DFT results

| formula | theory | average lattice thermal conductivity at 300 K [W/(m K)] | κl,avg (300 K, no isotope scattering) [W/(m K)] | experiment |
|---|---|---|---|---|
| cubic boron nitride | DFT (PBEsol) | 887.7 | 1866 | thermal conductivity 6 W/(cm K) (cubic, polycrystal) |